cubic Cu5Zn8 (space group No. 217); r²SCAN; net magnetic moment 0.00 μB per atom
orthorhombic HgTa2O6 (space group No. 60); HSE; net magnetic moment 0.00 μB per atom
tetragonal dysprosium orthoniobate; r2SCAN+rVV10 (remark: 4f moments left out); net magnetic moment 0.00 μB per atom
α-tristrontium phosphate (space group No. 166); r²SCAN; net magnetic moment 0.00 μB per atom
TmMgSn (space group I4/mmm); r²SCAN (remark: 4f moments left out); net magnetic moment 0.00 μB per atom
monoclinic Zr4Al2S (space group No. 12); r2SCAN+rVV10; net magnetic moment 0.00 μB per atom
rhombohedral V6Fe7 (space group No. 166); r²SCAN; net magnetic moment 0.61 μB per atom
Zn2TeS (space group Cm); r²SCAN; net magnetic moment 0.00 μB per atom
triclinic Ag2CdSiTe3Se (space group No. 1); r2SCAN+rVV10; net magnetic moment 0.00 μB per atom
monoclinic ZnMnSi2O6 (space group No. 15); r2SCAN+U; net magnetic moment 0.00 μB per atom
tetragonal FeSb2O6 (space group No. 136); r²SCAN (remark: the magnetic order is undecided); net magnetic moment 0.46 μB per atom
monoclinic Ba2Zn2ClF7 (space group No. 11); r²SCAN; net magnetic moment 0.00 μB per atom